The recoil ejection of SiH3 from the surface of Si(111), with one H on each top Si atom, then modified (added H: 6.9 per nm²) (single trajectory, recoil energy 3.853 eV, whole SiH3 group kicked along the outward surface normal, 1 Si–Si bond to the surface, group's Si atom 0.68 Å below the topmost atom, 1.15 nm² cell, 0 K) was studied in r2SCAN molecular dynamics, where its normal kinetic energy of SiH3 at 12.41 fs equals 3.04 eV, its normal kinetic energy of SiH3 at 24.79 fs equals 2.06 eV, its normal kinetic energy of SiH3 at 40.15 fs equals 1.21 eV, its normal kinetic energy of SiH3 at 59.95 fs equals 0.65 eV and its normal kinetic energy of SiH3 at 88.55 fs equals 0.36 eV.

Within r2SCAN+rVV10, CoCp(CO)2 adsorbed on hydroxylated monoclinic ZrO2(-111), with 4.5 bridging OH per nm² (coverage 0.75 per nm², intact) is found to have a net Bader charge of the adsorbate of -0.01 e and an adsorbate-induced shift of the vacuum level of -0.67 eV.